First-principles data

At the r²SCAN shifted to the HSE06 gap level, OsMgO4 (Cmmm) shows a refractive index at 589 nm (along a) of 2.75, a refractive index at 589 nm (along b) of 2.03 and a refractive index at 589 nm (along c) of 2.64. According to r²SCAN shifted to the HSE06 gap with spin–orbit coupling, ytterbium diiodide (P-3m1) has a refractive index at 589 nm (across c) of 2.26 and a refractive index at 589 nm (along c) of 1.96. According to r²SCAN shifted to the HSE06 gap, pinchite (Hg5O4Cl2) has a refractive index at 589 nm (along a) of 2.38, a refractive index at 589 nm (along b) of 2.38 and a refractive index at 589 nm (along c) of 2.41. According to r²SCAN+U shifted to the HSE06 gap, Mn6Mg4TlO15 (R32) has a refractive index at 589 nm (across c) of 2.79 and a refractive index at 589 nm (along c) of 2.94. At the r²SCAN+U shifted to the HSE06 gap level, Mo3NaO8 (C2/m) shows a refractive index at 589 nm (at 16° from c) of 2.23, a refractive index at 589 nm (at 7° from b) of 2.33 and a refractive index at 589 nm (at 16° from a) of 2.39. At the r²SCAN shifted to the HSE06 gap with spin–orbit coupling level, Ra2PoSe2 (I4/mmm) shows a refractive index at 589 nm (across c) of 2.58 and a refractive index at 589 nm (along c) of 3.51. According to r²SCAN+rVV10 shifted to the HSE06 gap, RbAlN4H8 (P4/n) has a refractive index at 589 nm (across c) of 1.67 and a refractive index at 589 nm (along c) of 1.65. According to r²SCAN shifted to the HSE06 gap, ScPdF6 (P-1) has a refractive index at 589 nm (nearly perpendicular to the bc plane) of 1.68, a refractive index at 589 nm (at 26° from c) of 1.71 and a refractive index at 589 nm (at 52° from b) of 1.75. According to r²SCAN+rVV10 shifted to the HSE06 gap, Fr5BrF4 (C2/m) has a refractive index at 589 nm (along b) of 1.65, a refractive index at 589 nm (perpendicular to the bc plane) of 1.66 and a refractive index at 589 nm (along c) of 1.67. According to r²SCAN+rVV10 shifted to the HSE06 gap, C10H17N3O5 (P-1) has a refractive index at 589 nm (at 47° from b) of 1.56, a refractive index at 589 nm (at 28° from a) of 1.72 and a refractive index at 589 nm (at 12° from c) of 1.76. At the r²SCAN shifted to the HSE06 gap level, MoSc3N4 (P2/c) shows a refractive index at 589 nm (along b) of 4.42, a refractive index at 589 nm (at 39° from a) of 4.64 and a refractive index at 589 nm (at 20° from c) of 6.54. According to r²SCAN+U shifted to the HSE06 gap, CsFeC2O6 (R-3) has a refractive index at 589 nm (across c) of 1.86 and a refractive index at 589 nm (along c) of 1.63. At the r²SCAN shifted to the HSE06 gap with spin–orbit coupling level, MgYbK2P2 (P-4m2) shows a refractive index at 589 nm (across c) of 2.33 and a refractive index at 589 nm (along c) of 2.37. At the r²SCAN shifted to the HSE06 gap level, ScY2Na3S6 (C2/m) shows a refractive index at 589 nm (perpendicular to the ab plane) of 2.25, a refractive index at 589 nm (along b) of 2.40 and a refractive index at 589 nm (along a) of 2.40. At the r²SCAN+rVV10 shifted to the HSE06 gap level, C11H9Cl2NO5 (P-1) shows a refractive index at 589 nm (at 17° from a) of 1.77, a refractive index at 589 nm (at 8° from c) of 1.98 and a refractive index at 589 nm (nearly perpendicular to the ac plane) of 2.39. At the r²SCAN+rVV10 shifted to the HSE06 gap level, SnRbCsI4 (I4mm) shows a refractive index at 589 nm (across c) of 2.56 and a refractive index at 589 nm (along c) of 2.21. According to r²SCAN+rVV10 shifted to the HSE06 gap, CuP15 (P-1) has a refractive index at 589 nm (at 43° from a) of 3.60, a refractive index at 589 nm (at 35° from c) of 4.06 and a refractive index at 589 nm (at 33° from b) of 4.39. At the r²SCAN shifted to the HSE06 gap level, ordered RuSb1.5P0.5 (Pm) shows a refractive index at 589 nm (along b) of 4.47, a refractive index at 589 nm (at 25° from c) of 4.80 and a refractive index at 589 nm (at 23° from a) of 5.06. According to r²SCAN+rVV10 shifted to the HSE06 gap, NpTlCl6 (P-31c) has a refractive index at 589 nm (across c) of 2.18 and a refractive index at 589 nm (along c) of 2.21. At the r²SCAN+rVV10 shifted to the HSE06 gap level, C14H19NO5 (P1) shows a refractive index at 589 nm (at 35° from b) of 1.54, a refractive index at 589 nm (at 31° from a) of 1.69 and a refractive index at 589 nm (at 46° from c) of 1.76. At the r²SCAN+rVV10 shifted to the HSE06 gap level, PaO2Br (Cmcm) shows a refractive index at 589 nm (along a) of 2.06, a refractive index at 589 nm (along b) of 2.12 and a refractive index at 589 nm (along c) of 2.21. At the r²SCAN shifted to the HSE06 gap with spin–orbit coupling level, γ-BIBO shows a refractive index at 589 nm (at 3° from a) of 2.02, a refractive index at 589 nm (along b) of 2.02 and a refractive index at 589 nm (nearly perpendicular to the ab plane) of 2.08. In experiments on BiB3O6 (C2), the refractive index is 1.919 (single crystal, greatest principal value). At the r²SCAN+rVV10 shifted to the HSE06 gap level, Na3HoEr2Te6 (C2/m) shows a refractive index at 589 nm (perpendicular to the ab plane) of 2.71, a refractive index at 589 nm (along a) of 3.01 and a refractive index at 589 nm (along b) of 3.01. At the r²SCAN shifted to the HSE06 gap level, Ga3Rb (I-4m2) shows a refractive index at 589 nm (across c) of 4.13 and a refractive index at 589 nm (along c) of 5.79. At the r²SCAN shifted to the HSE06 gap with spin–orbit coupling level, Sr3Bi2Te2S4 (R-3m) shows a refractive index at 589 nm (across c) of 3.55 and a refractive index at 589 nm (along c) of 3.56. At the r²SCAN shifted to the HSE06 gap level, K3AgPu2O9 (P-3m1) shows a refractive index at 589 nm (across c) of 3.00 and a refractive index at 589 nm (along c) of 3.30. According to r²SCAN+rVV10 shifted to the HSE06 gap, C15H20O4S (P-1) has a refractive index at 589 nm (at 18° from a) of 1.59, a refractive index at 589 nm (at 51° from b) of 1.73 and a refractive index at 589 nm (at 36° from c) of 1.76. At the r²SCAN+rVV10 shifted to the HSE06 gap level, C6H6ONBr (P21) shows a refractive index at 589 nm (at 21° from a) of 1.61, a refractive index at 589 nm (along b) of 1.83 and a refractive index at 589 nm (at 21° from c) of 2.04. At the r²SCAN shifted to the HSE06 gap level, Ba2SrPuO6 (P21/c) shows a refractive index at 589 nm (nearly perpendicular to the bc plane) of 2.01, a refractive index at 589 nm (along b) of 2.04 and a refractive index at 589 nm (at 8° from c) of 2.04. According to r²SCAN+rVV10 shifted to the HSE06 gap, C8H24Ge2InP (P-1) has a refractive index at 589 nm (at 37° from b) of 1.78, a refractive index at 589 nm (at 52° from a) of 1.79 and a refractive index at 589 nm (at 48° from a) of 1.80. According to r²SCAN shifted to the HSE06 gap with spin–orbit coupling, Na3PbIn3Br8 (R-3m) has a refractive index at 589 nm (across c) of 2.15 and a refractive index at 589 nm (along c) of 2.19. According to r²SCAN shifted to the HSE06 gap, ScAuBaS3 (P21/m) has a refractive index at 589 nm (at 4° from c) of 2.87, a refractive index at 589 nm (along b) of 2.90 and a refractive index at 589 nm (nearly perpendicular to the bc plane) of 2.98.